First-principles data

Compound	System	Theory	Remark	Isotropic ⁷⁵As hyperfine coupling a [MHz]	Axial ⁷⁵As hyperfine coupling b (A∥ = a + 2b) [MHz]
zinc-blende gallium arsenide	Sn–vacancy defect pair (Sn_Ga–v_Ga), charge -1, spin 1/2, about C1 symmetry, nucleus: As with 3 Ga at 2.42 to 2.45 Å, 3.65 Å from the atom with the most spin	PBEsol on HSE06 geometries	probably depends on the cell's size; sensitive to the k-mesh; the isotropic part lacks core polarization; in a test radical the isotropic part was over 25% off the all-electron value	94.5	18.0